Calculated properties

formula	symmetry	system	theory	remark	surface energy per unit area [J/m^2]
La₂RuZn₄	P4/nmm	(100) facet, 10.6 Å thick	DFT-PBEsol	-	1.14
NO₂Zr₅	C2/c	(110) facet, 9.8 Å thick	DFT (r2SCAN)	-	1.77
Al₅Ir₄Rh	P4/mmm	(110) facet, 6.3 Å thick	DFT (LDA)	doubtful: it includes the strain energy of another functional's geometry	2.53
CdS₂Se₃Zn₄	R3m	(11-20) facet, 4.0 Å thick	mBEEF	doubtful: it includes the strain energy of another functional's geometry	0.27
Fe₃Ni₂Pt	P4/mmm	(110) facet, 5.5 Å thick	DFT (LDA)	doubtful: it includes the strain energy of another functional's geometry	3.13
Al₂Ti	P6₃/mmc	(10-10) facet, 4.4 Å thick	BEEF-vdW	doubtful: it includes the strain energy of another functional's geometry	1.62
Al₃Co₂PdZr₃	P-62m	(10-10) facet, 12.0 Å thick	hybrid DFT (HSE06)	doubtful: it includes the strain energy of another functional's geometry	2.27
CMgN₂	R-3m	(10-10) facet, 6.6 Å thick	DFT (r2SCAN)	-	1.57
Fe₃Pt	R-3m	(0001) facet, 4.3 Å thick	MEAM (force field)	-	2.80
Al₄CuPt	C2/m	(100) facet, 20.2 Å thick	DFT (r2SCAN)	-	1.36
Mg₄NiRh	I422	(100) facet, 12.4 Å thick	r²SCAN+rVV10	-	1.60
GaB2P3	Imm2	(100) surface, 6.7 Å film	N12	doubtful: it includes the strain energy of another functional's geometry	1.12
V2Rh3	Immm	(001) surface, 6.9 Å film	PET-MAD-S 1.6 (machine-learned potential)	-	2.22
Ag₂AlBaSe₄	I222	(001) facet, 12.0 Å thick	DFT (r2SCAN)	-	0.35
CaGeTa	P4/nmm	(101) facet, 10.8 Å thick	DFT (r2SCAN)	-	1.73
AlCaSiZn₂	I-4m2	(100) facet, 8.0 Å thick	r²SCAN+rVV10	-	1.10
GaLa₂Ni₂	Cmmm	(100) facet, 9.8 Å thick	r²SCAN+SOC	-	1.17
PtSbSe	Pmn2₁	(010) facet, 5.2 Å thick	hybrid DFT (HSE06)	doubtful: it includes the strain energy of another functional's geometry	1.22
CsCl-type GaRh	-	(110) facet, 8.5 Å thick	MACE-MPA-0 (machine-learned potential)	-	1.17
LaO₂SbY	I4mm	(100) facet, 7.8 Å thick	MACE-MPA-0 (machine-learned potential)	-	0.66
Ge₆Ta₂W	C222	(001) facet, 20.1 Å thick	DFT (r2SCAN)	-	1.60
Nb2Co3Cu	Ama2	(110) surface, 8.5 Å film	DFT (r2SCAN)	-	2.60
Ge₂NiTi	P4/nmm	(100) facet, 11.0 Å thick	hybrid DFT (HSE06)	doubtful: it includes the strain energy of another functional's geometry	1.77
Al₃Sc₃Si₂Zn	P-62m	(10-10) facet, 5.8 Å thick	DFT-PBEsol	-	1.48